Computed values

Na3Ce2ScS6 (C2/m)
functional: DFT (r2SCAN)
opposite-spin valence band edge below the VBM: 2.05 eV
absolute difference between majority- and minority-spin CBM energies: 0.11 eV

CsCoRhCl6 (C2)
functional: r²SCAN+U+rVV10
opposite-spin valence band edge below the VBM: 0.04 eV
absolute difference between majority- and minority-spin CBM energies: 0.01 eV